Task: estimate the DD-PBE0 on HSE06 geometries result for Cl(C) in diamond (C) (charge +2, spin 1/2, about C3v symmetry, nucleus: Cl with 4 C at 1.73 to 2.05 Å, part of the defect, 2.05 Å from the atom with the most spin) (remark: the isotropic part lacks core polarization).
Answer: Fermi contact term for ³⁵Cl 70.8 MHz and b(³⁵Cl) (with A∥ = a + 2b) 27.4 MHz

Task: estimate the r2SCAN ΔSCF on r2SCAN+rVV10 geometries result for a C atom (bonded to 2 O, and to O of the surface) of intact adsorbed CO2 on pristine am-InGaZnO4 surface (at a coverage of 0.86/nm²) (remark: its lab check passed, but had no case like this; one small patch, and a learned potential made the glass; a bond of the surface opens; less sure, as electrons probably drifted into a level that the hole pulls down).
Answer: C 1s core-electron binding energy (CEBE) from the adsorbate-free substrate's vacuum level on a scale anchored to one measured line 295.65 eV

Q: What does DD-RSH-CAM give for As(B) in Al7BN8 (No. 8) (atomically ordered alloy) (remark: this charge state isn't settled)?
A: The d_NN(As–N) at q = -4 is 1.97 Å and the arsenic displacement from the lattice site in the -4 charge state is 0.24 Å.

Task: estimate the r2SCAN+rVV10 result for initially bare NiO(100) after substitution of 5.8 O per nm², each by 2 Cl (1.38 nm^2 surface supercell) (remark: a rebuilt layer, which a real surface needn't reach).
Answer: ⟨q_Bader⟩, added Cl, CN_Ni = 3 -0.60 e and d(Cl-Ni), mean for added Cl bonded to 3 Ni 2.424 Å

Q: What does r2SCAN+rVV10 with PBEsol's Born charges and ε∞ give for (Sc, Mo) co-doped rutile TiO2 with 2 Sc and 1 Mo on Ti sites in 8 formula units (energetically preferred among the configurations studied, no residual stress, space group No. 44 (Imm2), a ≤ b (ideal rutile host axes), monodomain at 0 K with strain held fixed) (remark: this method missed its lab check; the cell is polar, so this may be a frozen ferroelectric's response; undoped rutile TiO2 comes out much too soft)?
A: The minimum principal static relative permittivity is 21.2, the intermediate principal static dielectric constant is 49.3 and the largest principal static dielectric constant is 85.9.

Task: estimate the r2SCAN+rVV10 result for W adatom on free-standing monolayer 2H-WTe2 (remark: the same atoms are lower as another defect; not checked against measurements).
Answer: formation enthalpy of the neutral defect with respect to bcc W 6.98 eV

Q: What does r2SCAN on HSE06 geometries give for Zr(i) in diamond cubic Si (charge +1, spin 3/2, about Td symmetry, nucleus: Si with 4 Si at 2.34 to 2.47 Å and 1 Zr at 2.81 Å, 2.81 Å from the atom with the most spin, mean of 6 alike) (remark: the isotropic part lacks core polarization)?
A: The ²⁹Si isotropic hyperfine coupling constant is -2.91 MHz and the silicon-29 dipolar hyperfine coupling constant (A∥ − A_iso)/2 is -4.26 MHz.

Task: estimate the RPBE//rev-vdW-DF2 result for CH2CO(ads) → CH2(ads) + CO(ads) on Ru(10-11) (remark: not checked against measurements).
Answer: ΔE_r (each adsorbed species calculated separately) -0.65 eV

Task: estimate the r2SCAN on r2SCAN+rVV10 geometries result for a C atom (bonded to 3 H and C) of intact adsorbed EtOH on bare, unpassivated (0001) surface of the α polymorph of Al2O3 (at a coverage of 0.73/nm²).
Answer: ground-state partial charge on C from Bader analysis -0.01 e, Q_Bader of C (final state, incl. core-hole charge) -1.13 e and increase in the adsorbate's Bader electron population with the core hole (an overestimate of the charge transfer) 0.08

Q: What does HSE06 at r2SCAN's lattice give for a nearest-neighbor V(Si)–H(i) pair in hafnon (HfSiO4) (defect charge -3, near-Cs geometry, strictly C1)?
A: The H–O bond length at the defect is 0.977 Å and the H···O distance from the defect H atom to the nearest acceptor it points toward is 2.045 Å.

Q: What does B2GP-PLYP-D3(BJ)//ωB97X-D3(BJ) give for the gas-phase dissociative ionization e⁻ + IrMe3 → IrMe2⁺ + CH3 + 2 e⁻ (remark: not checked against measurements; includes a large, rough spin-orbit shift)?
A: The thermochemical threshold at 0 K is 10.62 eV.

Task: estimate the r2SCAN with half a core hole result for an O atom (neighbours Zn at 2.00 Å (which has 5 O), Zn at 2.03 Å (4 O), In at 2.11 Å (5 O), In at 2.19 Å (5 O)) in amorphous In-Ga-Zn oxide (In:Ga:Zn = 2:1:1) (defect-free, quenched sample 4, 1 eV broadening, energy scale calibrated to ZnO's measured peak) (remark: not checked against measurements; a learned potential made the glass).
Answer: O K-edge XAS peak cross-section (1st of 5 peaks) 0.88 Mb, σ_abs at O K-edge peak 2 of 5 0.84 Mb, oxygen K-edge X-ray absorption cross section at peak 3 of 5 0.87 Mb, O K-edge absorption cross section at the 4th of 5 peaks 0.87 Mb and O K-edge absorption cross section at the 5th of 5 peaks 0.58 Mb

Task: estimate the r2SCAN+rVV10 result for the etch step (*N)2SiF2 + HF(g) → (*N)SiF3 + *NH (HF breaking the Si-N back bond, with a neighbouring group of the surface as the proton's relay; once the site has reacted with 1 HF; the site also has a dative bond to *NH) on non-crystalline Si3N4 with surface concentrations [NH2] = 4.3 nm⁻² and [NH] = 4.3 nm⁻² (at the Si that starts bonded to F at 1.64, F at 1.68, N at 1.86, N at 1.96 and N at 1.97 Å, whose 1.86 Å bond breaks, 1.16 nm² cell) (remark: one patch of a glass that a learned potential made; one site of one small amorphous model; the surface is metastable, as it has a lower form).
Answer: Si-F distance at the transition state (a bond that the reaction forms) 3.89 Å, N-H distance at the transition state (a bond that the reaction forms, shorter of two) 1.51 Å, N-H distance at the transition state (a bond that the reaction forms, longer of two) 1.83 Å, fluorine–hydrogen separation in the transition state for the bond that breaks 1.01 Å, nitrogen–hydrogen separation in the transition state for the bond that breaks 1.02 Å and silicon–nitrogen separation in the transition state for the bond that breaks 2.86 Å

Task: estimate the rev-vdW-DF2 result for the (100) facet of δ-Ni2Si (b < a < c setting), Ni-terminated, with adsorbed CH3C (cell cross-section 1.05 nm^2).
Answer: work function Φ at 1.0 nm⁻² 4.45 eV, adsorbate Bader charge, averaged over the adlayer, at 1.0 adsorbates/nm² -0.93 e, work function Φ at 1.9 nm⁻² 4.01 eV, adsorbate Bader charge, averaged over the adlayer, at 1.9 adsorbates/nm² -0.93 e, work function Φ at 2.9 nm⁻² 3.88 eV and adsorbate Bader charge, averaged over the adlayer, at 2.9 adsorbates/nm² -0.96 e

Task: estimate the RPBE result for a near-interface Si dangling bond backed by three C, SiO2 on 4H-SiC(1-100) (0.3 Å into the 4H-SiC from interface 2, total charge 0, reaction: Si• + H2 → Si-H + H) (remark: one path at one site in one model; a doubtful saddle; no saddle lies above both ends; the same calculation in HSE06 missed its lab check).
Answer: E_a,fwd 0.92 eV

Task: estimate the rev-vdW-DF2 result for the reaction MoF* + H* → Mo* + HF* on Mo/N-terminated β-Mo2N(001) (remark: this method missed its lab check; the saddle is only one stage's, and another may be higher; DFT didn't follow the whole path).
Answer: E_a relative to separately adsorbed reactants 2.32 eV

Q: What does ωB97X-D3(BJ) give for gaseous SiCl2(SMe2)⁺ (doublet, cation of: dichloro(dimethyl sulfide)silicon)?
A: The Si(center)–Cl(ligand) distance is 2.005 Å, the Si–S distance is 2.245 Å, the Cl–Si–Cl angle is 114 degrees, the smallest Cl–Si–S bond angle is 102 degrees and the ∠(Cl–Si–S)_max is 106 degrees.

Task: estimate the r2SCAN+rVV10 result for one Ti atom on free-standing pristine monolayer 1H-WSe2, at 6% biaxial tension (at its adsorption site).
Answer: net Bader charge of Ti 1.19 e, nearest-neighbor Ti–Se distance 2.56 Å and nearest-neighbor Ti–W distance 2.97 Å

Task: estimate the PBEsol ΔSCF on r2SCAN+rVV10 geometries result for hydroxylated wurtzite ZnO(0001), with 5.6 bridging OH per nm² (remark: the slab has an unscreened polarization field; its calibration, in a metal, may not carry over).
Answer: BE(Zn 2p3/2) relative to E_vac for interior atoms ~5 Å beneath the surface (single-line experimental calibration) 1024.09 eV

Task: estimate the rev-vdW-DF2 result for Rh(EtCp) adsorbed on Rh(111) precovered with 4.0 N per nm² (cell cross-section 1.01 nm^2) (remark: this method missed its lab check on clean surfaces).
Answer: ΔE_f (vs. Rh(s), CH4(g), H2(g)) 5.60 eV and change in adsorption energy relative to the clean surface (positive = weaker binding) -0.36 eV

Q: What does GGA-PBEsol give for random substitution of aluminum by molybdenum in Mo3Al (No. 223) (concentration 12% on the aluminum sublattice, 3.1 per 100 sites overall)?
A: The DOS at E_F is 0.49 states/(eV atom).

Task: estimate the DD-PBE0 result for oxygen vacancy (V_O) in amorphous indium gallium zinc oxide with In:Ga:Zn = 5:1:3 (E_F at CBM, ½O2 as reference state, 168-atom structure no. 5) (remark: a learned potential made the glass; not checked against measurements).
Answer: E_form,min + E_mig (long-range), charge +2 3.47 eV

Task: estimate the r²SCAN result for TiN (Fm-3m) (under a constant hydrostatic tension of 2 GPa, in tension along [100], other stresses relaxed, stress and strain counted from the hydrostatic state).
Answer: minimum acoustic wave modulus ρv_min² (7.5% strain in tension) 122.7 GPa

Task: estimate the rev-vdW-DF2//r2SCAN+rVV10 result for SF4 adsorbed on the hydroxylated monoclinic ZrO2 (-111) surface (4.5 bridging OH/nm²) (coverage 0.75 per nm², reacted: split into SF3 (on O and Zr) and F (on Zr), 1 S-F bond opened) (remark: not checked against measurements; other products may be lower).
Answer: energy of reactive adsorption from the gas phase, negative for exothermic adsorption -1.24 eV

Q: What does RPBE//r2SCAN+rVV10 give for the ligand transfer F* + AlCl(CH3)2 → CH3* + AlFCl(CH3), which hands CH3 to a top Hf atom (originally bonded to 5 F and 3 O; already with 2 CH3 in place of as many F) on fluorine-terminated m-HfO2(-111) with a F surface density of 18.3 nm⁻² (1.31 nm^2 surface supercell) (remark: not checked against measurements; a surface atom is also pulled from its site; the starting surface has a lower form; the surface is metastable, as it has a lower form)?
A: The energy change of reaction, separated reactants to products after desorption is -0.23 eV, the final-state energy before desorption, relative to the separated reactants is -0.94 eV and the ΔE_des of the gaseous product is 0.71 eV.

Task: estimate the r²SCAN result for a Zn atom (bonded to 4 O at 1.95 to 2.01 Å) in non-crystalline In–Ga–Zn oxide with [In]:[Ga]:[Zn] = 2:2:1 (non-defective cell, melt-quench realization 7) (remark: such values missed their lab check; a learned potential made the glass; the sign means little, as η is near 1).
Answer: electric quadrupole interaction constant C_Q(⁶⁷Zn) -11.8 MHz and electric-field-gradient (EFG) asymmetry η 0.91

Q: What does PBEsol on rescaled r2SCAN geometries give for a suspended (100)-oriented film, 1.02 nm in thickness, of Al3Sc (No. 221) (thickness 5 atomic layers, two Al-terminated surfaces, plus an ordered top-side F adlayer, areal density 6 at./nm²)?
A: The electronic density of states D(E_F) per atom of the conducting material is 0.528 states/(eV atom).

Task: estimate the ωB97M-V//ωB97X-D3(BJ) result for the gas-phase dissociation TaF5(SMe2)⁺ (in loosely held pieces) → TaF5 + Me2S⁺ (remark: not checked against measurements).
Answer: dissociation energy at 0 K 0.34 eV

Q: What does r2SCAN+rVV10//rev-vdW-DF2 give for the surface reaction CH3Cl* → CH3* + Cl* on the Si-terminated MnP-type RhSi(011) surface (axes b < a < c) (remark: the same calculation in rev-vdW-DF2 missed its lab check)?
A: The reaction barrier measured from the adsorbed reactant is 0.71 eV and the transition-state energy relative to the gas-phase reactant is 0.21 eV.

Task: estimate the PBE0-D3(BJ) result for gaseous ReBr3.
Answer: E(triplet) − E(quintet) 42.6 kJ/mol and energy of the broken-symmetry singlet relative to the quintet 70.9 kJ/mol

Task: estimate the RPBE+D4 result for diffusion of the Co vacancy along the coincidence interface of Si-terminated CoSi2(111) with two sheets of graphene (3:7 coincidence cell, 10.9° rotation, graphene strained 0.1% and 0.1%) (remark: the same calculation in r2SCAN missed its lab check; an idealized interface; its dispersion energy is unsure).
Answer: defect segregation energy with respect to bulk CoSi2 (negative = bound) -0.32 eV

Q: What does r2SCAN+rVV10 give for the etch step (*O)3SiF + HF(g) + H2O(g) → (*O)2SiF2 + *OH + H2O(g) (HF breaking the Si-O back bond, with H2O as the proton's relay) on amorphous SiO2 with 4.1 OH per nm² (at a site where one Si atom starts bonded to F at 1.59, O at 1.60, O at 1.62, O at 1.63 Å, 1.45 nm² cell) (remark: not checked against measurements; one patch of a glass that a learned potential made; one site of one small amorphous model; the reference surface relaxed to a lower form; the surface is metastable, as it has a lower form)?
A: The total co-adsorption energy of the two molecules in the initial state, negative for binding is -1.34 eV, the energy change of reaction, separated reactants to products after desorption is -1.13 eV, the overall reaction energy at the most favorable site found, separated reactants to separated products is -1.66 eV and the final-state energy before desorption, relative to the separated reactants is -1.76 eV.